DFT results

Compound; Symmetry; System; Functional; Remark; Result
Ca2Ag3Sn; R-3m, rhombohedral; -; SevenNet-l3i5 (machine-learned potential); -; bulk modulus K 49 GPa
Li6Ag2B; Fm-3m, cubic; keeping the Pd6Ag2B lattice; BEEF-vdW; -; theoretical VBM–CBM gap 0.00 eV
ordered LiCl0.5Br0.5; P-4m2, tetragonal; -; r²SCAN+D3(BJ); -; theoretical E_g (direct) 5.941 eV
GaBPSb; I212121, orthorhombic; -; DFT-PBEsol; -; E_form 0.03 eV atom⁻¹
CuCd2AlSe4; I-42m, tetragonal; -; optB88-vdW; -; directionally averaged hole effective mass (harmonic mean) 0.447 m0
Mg2ZnS2Te; Cmc21, orthorhombic; -; hybrid DFT (HSE06); -; V/N 24.8 Å3/atom
CoNiAgIr; Pmm2; -; DFT (r2SCAN); -; net magnetization 0.92 Bohr magnetons per atom
Zr2S; P-3m1, trigonal; -; r²SCAN+SOC; -; electronic density of states near the Fermi level (within about 0.4 eV) 0.435 states/eV per atom
Co4HfGa3; Im-3m, cubic; -; PBEsol+SOC; -; "electronic density of states near the Fermi level (within about 0.4 eV) 0.666 states/eV per atom; maximum site-projected spin moment 0.285 μB; largest single-atom μ_orb (magnitude) 0.013 μB"
BaAuSnGe2; I4mm, tetragonal; -; SevenNet-l3i5 (machine-learned potential); -; V/N 25.5 Å3/atom
AuNi3; Pm-3m, cubic; -; hybrid DFT (HSE06); -; lowest Γ-point phonon frequency excluding acoustic modes (imaginary reported as negative) 142.9 1/cm
SrCaMgSe3; C2/c; -; DFT-PBEsol; -; V/N 25.2 Å3/atom
cubic calcium difluoride; -; uniaxial [110] strain of +1%; r²SCAN+D4; -; "energy difference ΔE with respect to the unstrained lattice 0.431 meV atom⁻¹; applied uniaxial stress (σ > 0 for tension) 1.034 GPa"
In2SeBr2Cl2; Fmmm, orthorhombic; -; DFT (r2SCAN); doubtful; electron effective mass m* 0.70 m0
Pt2Al3; I4/mmm; on the lattice of Ru2Al3; DFT (r2SCAN); -; c-axis resistivity–mean free path product 15.37 10⁻¹⁶ Ω m²
LaTiO; P4/nmm; -; rVV10; -; E_form -1.89 eV atom⁻¹
antifluorite dicalcium stannide; -; -; DFT-PBEsol; -; "G_VRH 21.55 GPa; E_Hill 53.10 GPa; elastic modulus C11 66.69 GPa; elastic modulus C12 16.22 GPa; elastic modulus C44 19.39 GPa"
ZrPbO4; I-4m2; -; DFT-PBEsol; without LO-TO splitting; ω_max(Γ) 644 1/cm
AlBNP; Pmm2, orthorhombic; under biaxial strain of -3% in the (010) plane; DFT (r2SCAN); -; "maximum distance from Al to its first-shell neighbors 1.908 angstrom; strain along the (010) plane normal 3.053 %"
Rb2NaLiSe2; P-4m2, tetragonal; -; r²SCAN-L; -; electron effective mass m* 0.28 m0
Cd7S3Te4; Imm2, orthorhombic; -; DFT-PBEsol; without LO-TO splitting; ω_max(Γ) 279 1/cm
VZn7; Fm-3m, cubic; -; DFT-PBEsol; -; "polycrystalline Poisson's ratio ν (Hill average) 0.333; speed of sound (longitudinal, polycrystalline) 4.638 km/s; transverse sound velocity v_t of the polycrystalline aggregate 2.319 km/s; Debye temperature from elastic constants 323.4 K"
KCd2AlSe4; I-4, tetragonal; pressurized to 2 GPa; hybrid DFT (HSE06); -; theoretical VBM–CBM gap 2.03 eV
NaYAs2O7; C2; -2% uniaxial strain along [100]; DFT-PBEsol; -; theoretical E_g (direct) 3.826 eV
NaInSTe; Cc; -; hybrid DFT (HSE06); -; lowest Γ-point phonon frequency excluding acoustic modes (imaginary reported as negative) 44.20 1/cm
NbIrP; P-62m, hexagonal; -; PET-MAD-S 1.6 (machine-learned potential); without LO-TO splitting; ω_max(Γ) 442 1/cm
NbRh3; Pm-3m, cubic; under biaxial strain of -1% in the (111) plane; hybrid DFT (HSE06); without LO-TO splitting; ω_max(Γ) 252 1/cm
Cs2Rb2NaLi3S4; Fmm2, orthorhombic; -; DFT-PBEsol; -; "transverse sound velocity v_t of the polycrystalline aggregate 2.014 km/s; Debye temperature from elastic constants 227.4 K"
Ru3Al5; P2/m, monoclinic; -; hybrid DFT (HSE06); -; lowest Γ-point phonon frequency excluding acoustic modes (imaginary reported as negative) 69.59 1/cm
KInSTe; Cc, monoclinic; -; hybrid DFT (HSE06); -; avg. NN distance at the K site (4 neighbors) 3.361 angstrom
MnFe2In; Fm-3m, cubic; -; DFT (r2SCAN); -; E_form 0.30 eV atom⁻¹
Zr4CP3; Pm-3m; -; PET-OMAD-S (machine-learned potential); -; Debye temperature from elastic constants 461.6 K